Calculated properties

RPBE//rev-vdW-DF2 run on cleavage of AlI2* into AlI* and I* on the Al/Cu-terminated (101) surface of θ-phase CuAl2 (remark: this method puts whole depositions too far uphill) finished: reaction energy for separately adsorbed reactants and products = -0.32 eV
hybrid DFT (HSE06) run on sphalerite-type CdTe, Cr dopant on a Cd site (CrCd), total spin moment of 4 μB in the 0 charge state and 5 μB in the -1 charge state finished: E(0/-1) - E_VBM = 1.35 eV, E_CBM - E(0/-1) = 0.16 eV [expt.: CdTe (F-43m): defect level above the valence band 1.3 eV (for Cr, single acceptor (0/-))]
DFT (r2SCAN) run on amorphous In-Ga oxide (In:Ga = 2:1), O atom (bonded to 3 In and 1 Ga at 1.92 to 2.46 Å), defect-free, quenched sample 4 (remark: such values missed their lab check; a learned potential made the glass) finished: ¹⁷O C_Q = -2.05 MHz, quadrupolar asymmetry parameter ηQ = 0.54
DFT (r2SCAN) run on amorphous gallium-zinc oxide (1:1 Ga:Zn), Ga atom (bonded to 4 O and 1 H; to 4 O without the defect; 2.14 Å from the defect) at interstitial H (charge -1; as H on metal; nearest metals Zn at 1.6 Å, Ga at 2.1 Å, Ga at 2.4 Å, Zn at 3.0 Å and Zn at 3.1 Å) (remark: not checked against measurements; a learned potential made the glass; usually not the lowest form at this charge; without the cell's charged background, about 0.2 eV higher per unit of positive charge; with the core hole its sign may differ) finished: Ga 1s BE shift (initial state only) vs. mean Ga BE of the defect-free film = 0.07 eV, initial-state Ga 1s core-level binding energy shift relative to the same atom in the defect-free structure = -0.16 eV
DFT (r2SCAN) run on amorphous indium-zinc oxide (1:3 In:Zn), O atom (bonded to 4 Zn; 3.98 Å from the defect) at an O vacancy holding one H (charge +1; as H on metal; the missing O was bonded to 3 In and 1 Zn; nearest metals In at 2.0 Å, In at 2.3 Å, Zn at 2.6 Å, In at 2.7 Å and In at 3.6 Å) (remark: such values missed their lab check; a learned potential made the glass) finished: ¹⁷O C_Q = 2.29 MHz, quadrupolar asymmetry parameter ηQ = 0.85
r2SCAN+rVV10 run on OH-terminated α-cristobalite SiO2(101) with 4.9 single Si-OH groups per nm², band of the umbrella of CH3 bonded to N (6 modes per cell) at the reacting site after the step O-H* + Mo(NMe2)4 → O-Mo(NMe2)3* + HNMe2, slab model with a cell area of 1.6 nm² (remark: such values missed their lab check in r2SCAN+rVV10; the product may have lower forms) finished: lower end of the band's harmonic frequency range = 1405 1/cm, maximum harmonic wavenumber among the band's modes = 1449 1/cm
r2SCAN on r2SCAN+rVV10 geometries run on amorphous phase of Ga2O3, reaction Ga-O + HBr → Ga-Br + H-O of one molecule with one Ga-O bond, attack on Ga bonded to 4 O, cleaving one typical 1.84 Å bond to O that links 3 Ga, at 114° and 114° to that bond (remark: the same calculation in r2SCAN+rVV10 missed its lab check on reaction energies; a learned potential made the glass; other bonds change too; the search is unsure in glasses with a metal; the molecule falls apart with no barrier; the attacked bond doesn't fully break; includes a lasting rearrangement of the glass) finished: energy of reaction from the separated gas molecule and glass, negative when energetically favored = 1.73 eV
PBEsol on r2SCAN geometries run on clean Ir(111), recoil ejection of Ir from the surface, outward normal recoil of the highest atom, an Ir with 9 Ir-Ir surface bonds, cell area 0.76 nm², 0 K (remark: the same calculation in r2SCAN missed its lab check on differences between elements' cohesive energies) finished: energy required to fully detach neutral Ir without re-optimisation of any atomic positions = 10.39 eV
optB88-vdW//rev-vdW-DF2 run on Si3H8 adsorbed on Si-terminated IrSi(011) (b < a < c) precovered with 7.6 Si nm⁻², periodic surface cell of 1.57 square nanometres (remark: the same calculation in rev-vdW-DF2 missed its lab check on clean surfaces) finished: adsorption energy (negative values indicate binding) = -0.68 eV
DFT (r2SCAN) run on oxygen vacancy (V_O) in the vicinity of the Al2O3/Al0.25Ga0.75N(0001) interface, 2.9 Å into the amorphous Al2O3 from interface 2, the N face, (000-1), of Al0.25Ga0.75N against Al2O3, total charge +1, reaction: H in the O vacancy → the vacancy + H on a nearby anion (remark: one path at one site in one model; not checked against measurements) finished: Ea,fwd = 2.38 eV, backward barrier = 0.33 eV, reaction energy (negative = exothermic) = 2.04 eV
dielectric-dependent range-separated hybrid r2SCAN run on OH2 on Se's site in free-standing monolayer 2H-WSe2 (remark: depends on the cell's size; the same atoms are lower as another defect; such values missed their lab check) finished: E(0/-1) - E_VBM = 2.41 eV, E_CBM - E(0/-1) = 0.17 eV, absolute (0/-1) transition level (vacuum level = 0) = -3.36 eV
r2SCAN-D4/SMD//B3LYP-D4 run on H2O2 oxidation of the Si–H bond of the Si model cluster SiH(SiH3)2–H in water, 1 further explicit water, etchant at 1 mol/L, multistep oxidation (remark: this method missed its lab check; the change with temperature is unreliable) finished: log10 of the Eyring rate constant per bond (s⁻¹) at 80 °C and 1 M etchant = -8.6
binary-encounter-Bethe (BEB) theory on G0W0 levels//ωB97X-D3(BJ) run on gaseous GaH2Me, name: dihydrido(methyl)gallium (remark: not checked against measurements) finished: energy of the electron-impact ionisation cross-section maximum = 72 eV
LAK on r2SCAN geometries run on amorphous gallium-zinc oxide (1:2 Ga:Zn), H atom (neighbours Zn at 1.64 Å (which has 3 O), Zn at 1.67 Å (3 O); nearest O at 2.89 and 2.89 Å) at an O vacancy holding two H (charge +2; as one H on metal and a hydroxyl; the missing O was bonded to 1 Ga and 3 Zn; nearest metals Zn at 1.7 Å, Zn at 2.0 Å, Zn at 2.9 Å, Ga at 3.0 Å and Zn at 3.1 Å) (remark: such values missed their lab check, which had only other elements; a learned potential made the glass; includes a lasting rearrangement of the glass; the sign means little, as η is near 1) finished: ²H C_Q = -0.049 MHz, quadrupolar asymmetry parameter ηQ = 0.99
hybrid DFT (HSE06) run on coherently strained Si on Si0.75Ge0.25(001), Si atom (bonded to 1 H at 1.60 Å and 3 Si at 2.34 to 2.35 Å; bonded to the added H; 2.3 Å into the Si from the interface) at interstitial H (charge +1; 1.3 Å into the Si from the interface) in a stack (remark: one small model of the interface) finished: ground-state IAO charge of Si = 0.23 e
harmonic transition-state theory on rev-vdW-DF2 run on reaction MoCp2* → Mo(cyclo[CCHCHCHCH])(Cp)* + H* on Mo/Si-terminated tetragonal MoSi2(110) (remark: this method missed its lab check on barriers; an adsorbate's ring lies on the surface, and has nearly left its metal) finished: log10 kb (s⁻¹ per site, unit coverages) at 300 °C = 7.3
rev-vdW-DF2 run on Ga substituting for one Si atom at a depth of 5.0 Å in Ni/Si-terminated NiSi(010), c > a > b cell setting finished: Ga height above the topmost atoms of the clean surface = -4.96 angstrom, off-centre displacement of the gallium atom = 0.05 angstrom, shortest Ga–Ni distance = 2.36 angstrom, shortest Ga–Si distance = 2.70 angstrom, Bader effective charge of Ga = 0.40 e, Δr_max (host atoms) = 0.12 angstrom
TASK on r2SCAN geometries run on InAs (F-43m) with F on 3.12% of the As sites (5.6×10²⁰ cm⁻³), periodic array of neutral dopants, at the undoped r2SCAN+rVV10 lattice, site symmetry mm2, no spin-orbit coupling (remark: not checked against measurements; one dopant per cell can't show mixed charge states) finished: number of mobile carriers per dopant in the bands of the host = 0.00
PBEsol on HSE06 geometries run on m-HfO2, F-Y pair (FO–YHf), charge -1, spin 1/2, on the O site with 3 Hf at a mean 2.08 Å, about C1 symmetry, nucleus: Hf with 7 O at 2.04 to 2.26 Å, 5.65 Å from the atom with the most spin finished: net unpaired spin inside the atomic Voronoi polyhedron = 0.015 electrons
PBEsol on HSE06 geometries run on zinc blende InP, Si-H pair (Si_In–H_i), charge +1, spin 1/2, about C3v symmetry, nucleus: In with 4 P at 2.54 to 2.59 Å, 6.86 Å from the atom with the most spin, mean of 3 alike (remark: this charge is never the stable one) finished: net unpaired spin inside the atomic Voronoi polyhedron = 0.019 electrons
DFT (r2SCAN) run on Nb-doped Σ3 (112)[1-10] symmetric tilt grain boundary of fcc Cu, solute concentration at the boundary of 1 atom/0.63 nm² (remark: only its sign was checked against measurements) finished: Rice-Wang strengthening energy per solute atom (positive = strengthening, negative = embrittling), solute left at its as-cleaved site = 0.42 eV, change in the Griffith work of interfacial separation due to the solute (solute left at the site where cleavage finds it) = 0.11 J/m2
HSE06 ΔSCF on r2SCAN geometries run on 2H-AlN, Zn-vacancy pair (ZnAl–VN), charge +2, atom: Zn with 3 N at 1.93 to 1.94 Å, part of the defect (remark: such values missed their lab check, which had only other elements) finished: Zn 2p binding energy minus that of zinc substituting for aluminum in charge state -1 = 2.32 eV
DD-PBE0 on HSE06 geometries run on 4H-SiC, Cd dopant on a Si site (CdSi), 4H polytype, charge +1, spin 3/2, on the hexagonal site of Si, about C3v symmetry, nucleus: Si with 4 C at 1.86 to 1.88 Å, 1.86 Å from the atom with the most spin, mean of 3 alike, the higher in isotropic coupling's size of 2 such (remark: the isotropic part lacks core polarization) finished: ²⁹Si isotropic hyperfine coupling constant = 6.64 MHz, ²⁹Si dipolar hyperfine coupling T (A∥ = a_iso + 2T) = -0.35 MHz
DFT (r2SCAN) run on Ga_Si defect near the interface of SiO2 with the polar faces of GaN, 3.5 Å into amorphous SiO2 from interface 1 (Ga face, (0001), of GaN), site bonded to 4 O (remark: one site in one model; shallow levels aren't counted) finished: equilibrium trap charge state with the Fermi level at Ev of GaN = 0.00 e, stable charge q at the GaN conduction-band edge Fermi level position = -1 e
harmonic transition-state theory on RPBE//rev-vdW-DF2 run on SiClI2(ads) → SiClI(ads) + I(ads) on HfSi(210) (Si termination, b < c < a setting) finished: log10 of the rate constant of the forward reaction in s⁻¹ at 200 °C = 11.9, log10 of the rate constant of the forward reaction in s⁻¹ at 300 °C = 12.0, log10 of the rate constant of the forward reaction in s⁻¹ at 400 °C = 12.1, log10 kb (s⁻¹ per site, unit coverages) at 300 °C = 9.9
LAK on r2SCAN geometries run on amorphous In-Zn oxide (In:Zn = 1:2), O atom (neighbours Zn at 1.97 Å (which has 4 O), In at 2.07 Å (5 O), Zn at 2.10 Å (5 O), Zn at 2.41 Å (4 O); 2.37 Å from the defect) at an O vacancy (charge +2; the missing O was bonded to 2 In and 2 Zn; nearest metals Zn at 2.3 Å, Zn at 2.3 Å, In at 2.7 Å, In at 3.0 Å and Zn at 3.0 Å) (remark: such values missed their lab check; a learned potential made the glass) finished: ¹⁷O C_Q = 3.06 MHz, quadrupolar asymmetry parameter ηQ = 0.07
r2SCAN+rVV10 run on orthorhombic antipolar ZrO2 (space group No. 61, Pbca) containing indium on 6.25% of its cation sites and charge-balancing oxygen vacancies on 1.56% of its O sites, εxx = εyy = 0% referred to the polar phase's (001) plane, this phase's own lowest-energy orientation, one SQS realization, Zr30In2O63 (remark: not checked against measurements) finished: minimum pseudocubic lattice parameter = 5.048 angstrom, intermediate-length cell edge in the pseudocubic setting = 5.069 angstrom, max(apc, bpc, cpc) = 5.269 angstrom
rev-vdW-DF2 run on clean Al(111), ordered monolayer of C6H6O (R-OH → RO* + ½ H2, R = phenyl), molecular coverage 4.15 nm⁻², 2 per periodic cell (remark: this kind of calculation missed its lab check; such changes were mostly too negative; a thicker slab binds a little more weakly) finished: work function shift relative to the uncoated surface = -0.26 eV
DFT (LDA) run on a parallel bilayer of MgBr2 on ZrSe2 in AbC BcA stacking, sites lettered from the bottom, anions in capitals, strained to a common lattice (remark: not checked against measurements) finished: valence band edge referenced to the upper vacuum level = -5.614 eV, vacuum-aligned CBM (top-side vacuum reference) = -5.316 eV
r2SCAN+rVV10 + harmonic transition-state theory on rescaled rev-vdW-DF2 geometries and vibrations run on near-surface diffusion of N deeper into Si/Ti-terminated TiSi(210), axes b < c < a, 1.0 N atoms/nm², from its most stable site up to 2.15 Å deep to that 2.15 to 4.3 Å deep (remark: not checked against measurements) finished: rate constant at 200 °C expressed as log₁₀(k/s⁻¹) = -2.9, rate constant at 300 °C expressed as log₁₀(k/s⁻¹) = -0.2, rate constant at 400 °C expressed as log₁₀(k/s⁻¹) = 1.8
LAK on r2SCAN geometries run on GaAs (F-43m) with Tl on 6.25% of the Ga sites (1.4×10²¹ cm⁻³), periodic array of neutral dopants, at the undoped r2SCAN lattice, no spin-orbit coupling (remark: not checked against measurements) finished: zone-folding-corrected conduction-band group velocity relative to the undoped band's, at the Fermi level that one electron per dopant would give = 1, Bloch character of the unfolded conduction band at the filling level for one electron per dopant atom = 93 %, Tl contribution to the conduction band at the energy reached by filling it with one electron per dopant = 9.1 %, host CB weight on the substitution site before doping (at EF for one electron per dopant) = 3.9 %
rev-vdW-DF2 run on reaction (EtCp)* → CH3CH2CCHCHCHCH* on Co/Si-terminated CoSi2(110) finished: C–C separation in the transition state of the bond undergoing scission = 2.11 angstrom, absolute value of the transition-state imaginary frequency, frozen slab = 306 1/cm, net Bader charge on the adsorbate in the activated complex = -1.54 e, zero-point vibrational energy correction to the forward reaction barrier = -0.07 eV